According to hybrid DFT (HSE06), In2Cu2Hf2Se5S (Pm) (+3% uniaxial strain along [100]) has a computed direct gap Eg,dir of 0.977 eV.

At the DD-PBE0 level, CTe2 (carbon ditelluride) (Pbcn) shows a computed direct gap Eg,dir of 1.866 eV.

According to DFT (r2SCAN), Sr3V2O8 (strontium orthovanadate) (R-3m) (+1% biaxial strain in the (10-10) plane) has a computed direct gap Eg,dir of 4.178 eV. In the lab, unstrained Sr3V2O8 (rhombohedral, R-3m) shows an optical gap of 3.85 eV (fundamental absorption boundary, optical absorption).

At the optB86b-vdW level, K2Fe2AlGaH12 (C2) (+3% biaxial strain in the (001) plane) shows a computed direct gap Eg,dir of 1.213 eV.

According to hybrid DFT (HSE06), Ge12SiSn (R3m) (at 2 GPa) has a computed direct gap Eg,dir of 0.301 eV.

At the HSE12 level, N2PbSi (I-42d) (on the lattice of CaSiN2) shows a computed direct gap Eg,dir of 1.834 eV.

According to GLLB-SC, AlBN2 (P-4m2) (+3% biaxial strain in the (110) plane, other dimensions held) has a computed direct gap Eg,dir of 5.232 eV.

At the GW (G0W0@PBE) level, Al2GaO6Sc (P-3m1) (+3% uniaxial strain along [0001], other dimensions held) shows a computed direct gap Eg,dir of 5.251 eV.

At the PBE0@PBE level, AlGa2P3 (Cm) (Cm order with 50% unlike pairs) shows a computed direct gap Eg,dir of 2.914 eV.

At the BEEF-vdW level, Cd5Hg3S7Se (P3m1) shows a computed direct gap Eg,dir of 0.342 eV.

At the DFT (r2SCAN) level, AlCo2SbTa2 (I-42d) shows a computed direct gap Eg,dir of 1.091 eV.

According to HSE06+D3, O6Pt2Sn (C2/m) has a computed direct gap Eg,dir of 3.566 eV.

According to HLE17, Cs2PdS2 (Immm) (on the lattice of Cs2PdSe2) has a computed direct gap Eg,dir of 1.505 eV.

According to HSEsol, Nb9AsO25 (P4/n) (-3% uniaxial strain along [110]) has a computed direct gap Eg,dir of 3.818 eV.

At the DFT-LDA level, Mo2S2SeTe (P3m1) (-1% biaxial strain in the (0001) plane) shows a computed direct gap Eg,dir of 1.302 eV.

At the hybrid DFT (HSE06) level, Co3IrP4Ti4 (P-43m) shows a computed direct gap Eg,dir of 1.584 eV and a median energy of optical transitions of 4.725 eV.

According to optB88-vdW, Mg2Pb3Se5 (R-3m) has a computed direct gap Eg,dir of 0.654 eV.

At the B3PW91 level, Cu2SrSnSe4 (I-42m) (remark: doubtful: it relaxed to a cell whose proportions differ from the given one's by over 8%) shows a computed direct gap Eg,dir of 2.115 eV.

According to revPBE0, C14H10P4 (P-1) has a computed direct gap Eg,dir of 3.613 eV.

At the GW (G0W0@r2SCAN) level, CdO6Sc2Sn (R3) (on the lattice of MgSc2SnO6) shows a computed direct gap Eg,dir of 4.854 eV.

At the DFT (r2SCAN) level, CsRb2ReO4 (I-4) (-3.6% uniaxial strain along [110]) shows a computed direct gap Eg,dir of 2.393 eV.

At the r2SCAN0 level, As3SbTe6 (P21/m) shows a computed direct gap Eg,dir of 1.529 eV.

At the r2SCANh level, O6SnY2Zn (C2/m) shows a computed direct gap Eg,dir of 4.292 eV.

According to SCAN, Ag2GeO4Pb (I222) (at 12 GPa) has a computed direct gap Eg,dir of 1.472 eV.

At the GW (G0W0@r2SCAN) level, PdSe3Si (C2/m) (-2% uniaxial strain along [100]) shows a computed direct gap Eg,dir of 2.239 eV.

According to TASK, AlSSbZn (R3m) has a computed direct gap Eg,dir of 0.988 eV.

According to HSE06+D3, C2HgN2Se2 (P21/c) (-2% uniaxial strain along [010]) has a computed direct gap Eg,dir of 3.375 eV, a strain energy per atom of 0.423 meV/atom and a tension-positive uniaxial stress of -0.219 GPa.

At the r2SCAN+D3(BJ) level, K2CdSnI6 (R3) shows a computed direct gap Eg,dir of 1.958 eV.

At the TPSSh level, C8H8Br4 (P21/c) (+0.75% biaxial strain in the (001) plane) shows a computed direct gap Eg,dir of 4.365 eV.

According to DFT-LDA, C51H33Cl3O4S4 (P1) has a computed direct gap Eg,dir of 2.525 eV.

At the TPSSh level, GeMg4N8Sn3 (P1) shows a computed direct gap Eg,dir of 2.167 eV.

According to hybrid DFT (HSE06), Hf2S2Se4Ti (P3m1) (at 0.5 GPa) has a computed direct gap Eg,dir of 0.733 eV.